Computed values

We ran RPBE on Li6Mg5Ni14Cu4Bi16(0001) surface (R-3m) (remark: relaxed again to a volume 9% larger than its try's) and found that its H adsorption energy (RPBE) is 0.12 eV.
We ran RPBE on Co3Ni2BeGe3(10-10) surface (P63/mcm) (slab: large) and found that its H adsorption energy (RPBE) is -0.32 eV, its S adsorption energy (RPBE) is -0.92 eV and its ΔE_H* − ΔE_S* (RPBE) is 0.60 eV.